Calculated properties

When a surface O atom (bonded to 2 H and Hf; donating an H bond to O; 0.1 Å above the adsorbate-free surface's top heavy atom) beside reacted hexafluoroacetylacetone (enol) (split into C5HF6O2 (on Hf) and H (on O)) on hydroxylated monoclinic HfO2(-111), with 2.3 terminal OH and 2.3 bridging OH per nm² (coverage 0.76 per nm²) is calculated with HSE06 ΔSCF on r2SCAN+rVV10 geometries (remark: its lab check passed, but had no case like this; other products may be lower), the O 1s BE (vs. E_vac of the adsorbate-free surface, one-point calibration to experiment) is 538.76 eV and the O 1s relative binding energy (substrate line set to zero) is 3.57 eV.

When an O atom (in Cl3HHfLaO2; bonded to H and La; accepting an H bond from O) of the adsorbed product of the step La-O-H* + HfCl4 → La-O-HfCl3* + HCl (earlier: LaCp3 binds at O-H and loses Cp as CpH, then H2O replaces the grafted group's Cp with OH, releasing CpH (twice)) on hydroxylated α-cristobalite SiO2(101) (single silanols, 4.9 OH/nm²) (adsorbate coverage of 0.61 per nm²) is calculated with HSE06 ΔSCF on r2SCAN+rVV10 geometries (remark: its lab check passed, but had no case like this; the product may have lower forms), the O 1s BE (vs. E_vac of the adsorbate-free surface, one-point calibration to experiment) is 536.33 eV and the O 1s relative binding energy (substrate line set to zero) is -1.62 eV.